Simulation summary

crystal & space group & case & functional & remark & result \\
\hline
xifengite (Fe5Si3) & - & palladium-on-silicon substitution, 16.7% Pd & SCAN+rVV10 & - & density of states within about 0.4 eV of the Fermi energy 0.615 states/eV per atom; DOS spin polarization near EF -52.34 %; total magnetization of the cell 21.58 μ_B; largest local magnetic moment (spin contribution) 2.727 μ_B \\
VCo2Pt & P4/mmm & - & r2SCAN & doubtful & density of states within about 0.4 eV of the Fermi energy 0.699 states/eV per atom; DOS spin polarization near EF -77.48 %; largest local magnetic moment (spin contribution) 1.686 μ_B \\
intermetallic Zr2AgAl2 & P4/mbm & neutral zirconium vacancy defect, 40-atom cell & optB88-vdW & - & density of states within about 0.4 eV of the Fermi energy 0.588 states/eV per atom \\
CuAsSe & Pnma & Si substituting for As, 1 in 8 & r2SCAN & - & density of states within about 0.4 eV of the Fermi energy 0.191 states/eV per atom \\
Ti3Pt & Pm-3n & Mo substituting for Ti, 1 in 24 & HSE06 & - & density of states within about 0.4 eV of the Fermi energy 0.800 states/eV per atom \\
calcium zinc antimonide (Ca5Zn2Sb) & Fmmm & neutral zinc vacancy defect (site 1 of 2), 32-atom cell & r2SCAN & - & density of states within about 0.4 eV of the Fermi energy 0.788 states/eV per atom \\
intermetallic MgTiCu4 & P4/mmm & - & r2SCAN & - & density of states within about 0.4 eV of the Fermi energy 0.461 states/eV per atom; DOS spin polarization near EF 16.16 %; largest local magnetic moment (spin contribution) 0.461 μ_B \\
NbGe2 & P3212 & Au substituting for Ge, 1 in 18 & PBEsol & - & density of states within about 0.4 eV of the Fermi energy 0.346 states/eV per atom \\
La2Sc2Ge2N & I4/mmm & - & HSE06 & - & density of states within about 0.4 eV of the Fermi energy 0.491 states/eV per atom \\
titanium hafnium tantalum selenide (TiHf2TaSe8) & P2/m & tellurium-on-selenium substitution (site 2 of 4), 1 in 16 & r²SCAN+D3(BJ) & - & density of states within about 0.4 eV of the Fermi energy 0.341 states/eV per atom \\
AgCu4F8 & C2/m & neutral F vacancy (site 1 of 3), 26-atom cell & HSE06 & doubtful: the average over energy may be far from the value at the Fermi level itself, and can even change the other way & density of states within about 0.4 eV of the Fermi energy 0.207 states/eV per atom; DOS spin polarization near EF -98.51 % \\
intermetallic SrMg5 & P4/mmm & neutral magnesium vacancy defect (site 2 of 3), 54-atom cell & PBEsol & - & density of states within about 0.4 eV of the Fermi energy 0.514 states/eV per atom \\
intermetallic Ta2NiAl3 & R-3m & gold-on-nickel substitution, 1 in 4 & r²SCAN+SOC & - & density of states within about 0.4 eV of the Fermi energy 0.446 states/eV per atom \\
intermetallic TaWMo6 & P4/mmm & neutral molybdenum vacancy defect (site 1 of 3), 32-atom cell & r²SCAN+SOC & - & density of states within about 0.4 eV of the Fermi energy 0.572 states/eV per atom \\
intermetallic MnFe3Ni8 & C2 & zinc-on-iron substitution (next to 12 Ni), 1 in 12 & r2SCAN & - & density of states within about 0.4 eV of the Fermi energy 0.665 states/eV per atom; DOS spin polarization near EF -55.95 %; total magnetization of the cell 68.59 μ_B; largest local magnetic moment (spin contribution) 3.624 μ_B \\
InGa2N2As & Imm2 & neutral arsenic vacancy defect, 30-atom cell & HSE06 & - & density of states within about 0.4 eV of the Fermi energy 0.096 states/eV per atom \\
Y2Ni3Cu & P63/mmc & neutral Cu-on-Y antisite, 36-atom cell & optB88-vdW & - & density of states within about 0.4 eV of the Fermi energy 0.602 states/eV per atom \\
strontium copper oxide (SrCu2O3) & Cmmm & - & r2SCAN & - & density of states within about 0.4 eV of the Fermi energy 0.305 states/eV per atom \\
hafnium platinum telluride (HfPtTe4) & P-3m1 & - & rVV10 & doubtful & density of states within about 0.4 eV of the Fermi energy 0.288 states/eV per atom \\
Sc4H11F & Cm & neutral hydrogen vacancy defect (site 7 of 11), 32-atom cell & PBEsol & doubtful: a label or description may not fit the structure that was computed & density of states within about 0.4 eV of the Fermi energy 0.139 states/eV per atom \\
cobalt copper nickel phosphide (Co4Cu3NiP4) & I-42m & - & vdW-DF2 & - & density of states within about 0.4 eV of the Fermi energy 0.528 states/eV per atom \\
titanium tungsten molybdenum sulfide (Ti2WMoS8) & Pmm2 & neutral sulfur vacancy defect (next to 2 Mo and 1 Ti), 24-atom cell & HSEsol & - & density of states within about 0.4 eV of the Fermi energy 0.226 states/eV per atom \\
zirconium titanium arsenide (Zr3Ti4As4) & Immm & germanium-on-arsenic substitution (8-fold site), 25% Ge & r²SCAN+D3(BJ)-ATM+SOC & - & density of states within about 0.4 eV of the Fermi energy 0.654 states/eV per atom \\
iridium palladium nickel silicide (IrPdNi2Si2) & P4mm & - & PBEsol & - & density of states within about 0.4 eV of the Fermi energy 0.381 states/eV per atom; G_VRH 76.60 GPa; VRH Young's modulus 207.6 GPa; C11 286.0 GPa; C12 225.6 GPa; C13 184.6 GPa \\